{"formula": "cadmium beryllium sulfide (Cd4BeS5)", "sg": "I-4", "case": "In_Cd defect", "xc": "DD-RSH-CAM", "remark": "further charges may be stable", "(+1/0) defect level above the top of the valence band [eV]": 3.11, "(+1/0) defect level below the bottom of the conduction band [eV]": 0.03}
{"formula": "Ge-I", "case": "(O_i–H_i) defect complex", "xc": "DFT-HSE06", "complex binding energy (positive if bound) for H_i^+1 + O_i^0 ⇌ (H_i-O_i)^+1 [eV]": 1.04}
{"formula": "yttrium gallium sulfide (Y5GaS9)", "sg": "P-1", "case": "(010) slab, terminated by a half layer of S, with S beneath, from the bulk band edges", "xc": "DFT-HSE06", "electron affinity [eV]": 4.58}
{"formula": "C22H18CuLu2N2O18", "sg": "P-1", "case": "(001) slab, terminated by H (out of HO), with O (out of HO) and CO beneath", "xc": "r2SCAN+rVV10", "direction-averaged surface stress (tensile positive) [N/m]": 0.1}
{"formula": "orthorhombic ZnSiN2", "sg": "Pna21", "case": "C_N defect, on the 4a site, fractional coordinates 0.11, 0.15, 0.41", "xc": "r2SCAN with HSE06 band edges", "(0/-1) defect level above the top of the valence band [eV]": 1.86, "(0/-1) defect level below the bottom of the conduction band [eV]": 2.99}
{"formula": "cadmium beryllium sulfide (Cd3BeS4)", "sg": "I-42m", "case": "(110) slab, CdBeS2-terminated, with S beneath, from the bulk band edges", "xc": "DFT-HSE06", "ionization energy [eV]": 6.80}
{"formula": "Bi2TeO6", "sg": "P21/c", "case": "Va_O defect, Wyckoff 4e, x = 0.14, y = 0.09, z = 0.22", "xc": "r2SCAN with HSE06 band edges", "remark": "further charges may be stable", "emission bandwidth at 300 K for electron capture by a center of charge +2 [eV]": 0.72}
{"formula": "thallium neodymium telluride (TlNdTe2)", "sg": "R-3m", "case": "(10-14) slab, Te-terminated, with TlNd beneath, from the bulk band edges", "xc": "r2SCAN+rVV10", "remark": "4f levels left out", "electron affinity [eV]": 3.43}
{"formula": "theta-Al2O3", "case": "(H_i–N_O) defect complex", "xc": "DFT-r2SCAN", "metastable (+2/+1) defect level above the top of the valence band [eV]": -0.07, "metastable (+1/0) defect level above the top of the valence band [eV]": -0.25, "metastable (-1/-2) defect level above the top of the valence band [eV]": 3.93}
{"formula": "magnesium zinc platinum oxide (MgZnPtO4)", "sg": "Imma", "case": "(101) slab, terminated by a half layer of Mg, with Zn beneath, from the bulk band edges", "xc": "DFT-HSE06", "ionization energy [eV]": 4.92}
{"formula": "yttrium iridium oxide (Y3IrO6)", "sg": "R-3", "case": "Va_O defect, Wyck. 18f, x/a = 0.04, y/b = 0.21, z/c = 0.4", "xc": "r2SCAN with HSE06 band edges", "remark": "further charges may be stable", "(+1/0) defect level above the top of the valence band [eV]": 0.90, "(+1/0) defect level below the bottom of the conduction band [eV]": 2.95}
{"formula": "cubic Mg2Ge", "case": "(110) slab, Mg2Ge-terminated, with Mg2Ge beneath, from the bulk band edges", "xc": "DFT-HSE06", "electron affinity [eV]": 3.58}